TlCuCdS2 (P2/c, #13) by HSE => theoretical bandgap 1.9 eV
BaMoH6 (R-3m) by GGA-PBEsol => cell volume per atom 11 Å³/atom
AgNCO (Cmcm) by rev-vdW-DF2 (remark: doubtful: it relaxed to a cell whose proportions differ from the given one's by over 8%) => cell volume per atom 15 Å³/atom
Y2ScInN4 (Cmmm, #65) by GGA-PBEsol (remark: without LO-TO splitting) => maximum zone-center phonon frequency (no LO-TO splitting) 614 cm^-1